Formula	Case	Functional	Remark	E_B(In 3d) − ⟨E_B(In 3d, defect-free film)⟩ [eV]
low-density amorphous InGaZnO₄ (4.75 g/cm³)	In atom (neighbours O at 2.09, 2.09, 2.25 and 2.34 Å; H at 1.74 Å; nearest metal Zn at 3.03 Å; 1.74 Å from the defect) at two interstitial H from a split H2 (charge 0; as one H on metal and a hydroxyl; the metals nearest to either H are In at 1.7 Å, Zn at 2.4 Å, Zn at 2.4 Å, In at 2.8 Å and Zn at 3.4 Å)	LAK ΔSCF on r2SCAN geometries	not checked against measurements; a learned potential made the glass; the structure isn't a minimum in HSE06	-0.03
amorphous indium zinc oxide with an atomic In:Zn ratio of 1:3	In atom (with a share of the trapped electrons; neighbours O at 2.16, 2.19 and 2.40 Å; H at 2.00 Å; nearest metal In at 2.84 Å; 1.63 Å from the defect) at an O vacancy holding one H (charge -1; as H on metal; the missing O was bonded to 3 In and 1 Zn; nearest metals In at 1.6 Å, In at 2.0 Å, Zn at 2.3 Å, In at 2.7 Å and In at 3.6 Å)	LAK ΔSCF on r2SCAN geometries	not checked against measurements; a learned potential made the glass; it may ionize in a larger cell; metals trap two of the electrons, and in HSE06 such forms are almost never as stable as charge +1; without the cell's charged background, about 0.2 eV higher per unit of positive charge	-0.55
amorphous In2O3	In atom (neighbours O at 2.09, 2.13, 2.16 and 2.19 Å; H at 1.84 Å; nearest metal In at 3.19 Å; 1.84 Å from the defect) at an O vacancy with one H 2.5 Å away (charge -1; as H on metal; the missing O was bonded to 3 In; the metals nearest to the vacant site are In at 1.7 Å, In at 2.0 Å, In at 2.5 Å, In at 3.3 Å and In at 4.0 Å)	LAK ΔSCF on r2SCAN geometries	not checked against measurements; a learned potential made the glass; it may ionize in a larger cell; metals trap two of the electrons, and in HSE06 such forms are almost never as stable as charge +1; without the cell's charged background, about 0.2 eV higher per unit of positive charge	0.02
amorphous InGaZnO_x (In/Ga/Zn molar ratio 10/1/1)	In atom (neighbours O at 2.05, 2.05, 2.23, 2.28, 2.38 and 2.40 Å; nearest metal Ga at 3.10 Å), defect-free, melt-quenched sample 7	LAK ΔSCF on r2SCAN geometries	not checked against measurements; a learned potential made the glass	0.20
amorphous InGaZnO_x (In/Ga/Zn molar ratio 4/1/1)	In atom (with a share of the trapped electrons; neighbours O at 2.09, 2.10, 2.21 and 2.29 Å; nearest metal In at 2.97 Å; 1.62 Å from the defect) at an O vacancy (charge 0; the missing O was bonded to 4 In; nearest metals In at 1.6 Å, In at 1.9 Å, In at 2.0 Å, In at 2.7 Å and In at 3.6 Å)	HSE06 ΔSCF on r2SCAN geometries	not checked against measurements; a learned potential made the glass	-0.20
amorphous indium gallium oxide with an atomic In:Ga ratio of 3:1	In atom (neighbours O at 2.10, 2.10, 2.22, 2.34 and 2.43 Å; H at 1.82 Å; nearest metal In at 3.23 Å; 1.82 Å from the defect) at interstitial H (charge -1; as H on metal; nearest metals In at 1.8 Å, In at 1.9 Å, Ga at 2.8 Å, In at 3.1 Å and In at 3.4 Å)	r2SCAN ΔSCF	not checked against measurements; a learned potential made the glass; usually not the lowest form at this charge; without the cell's charged background, about 0.2 eV higher per unit of positive charge	-0.10
amorphous In-Ga-Zn oxide (In:Ga:Zn = 2:3:1)	In atom (with a share of the trapped electrons; neighbours O at 2.08, 2.22, 2.25 and 2.56 Å; nearest metal Ga at 2.68 Å; 5.34 Å from the defect) at interstitial H (charge -1; as a hydroxyl; nearest metals Ga at 2.6 Å, Ga at 2.6 Å, Ga at 2.8 Å, Ga at 3.4 Å and Zn at 3.4 Å)	LAK ΔSCF on r2SCAN geometries	not checked against measurements; a learned potential made the glass; it may ionize in a larger cell; metals trap two of the electrons, and in HSE06 such forms are almost never as stable as charge +1; without the cell's charged background, about 0.2 eV higher per unit of positive charge	-0.79
amorphous indium zinc oxide with an atomic In:Zn ratio of 5:1	In atom (neighbours O at 2.08, 2.13, 2.18 and 2.24 Å; H at 1.80 Å; nearest metal Zn at 3.10 Å; 1.8 Å from the defect) at two interstitial H from a split H2 (charge 0; as one H on metal and a hydroxyl; the metals nearest to either H are In at 1.8 Å, Zn at 2.3 Å, In at 2.6 Å, In at 2.8 Å and In at 3.2 Å)	HSE06 ΔSCF on r2SCAN geometries	not checked against measurements; a learned potential made the glass	-0.46